Computed values

| formula | symmetry | system | theory | surface energy per unit area [J m-2] |
|---|---|---|---|---|
| Lu₂AgGa₃ | P3m1, No. 156 | (01-13) face | r²SCAN | 1.40 |
| MgHf₃N | Pm-3m, No. 221 | (110) face | r²SCAN | 2.05 |